Computed values

Task: estimate the r2SCAN result for NaPtPO4 (space group I4/mcm).
Answer: mean atomic volume 14.5 A^3/atom

Task: estimate the r2SCAN result for TaVB4 (space group Immm).
Answer: mean atomic volume 8.5 A^3/atom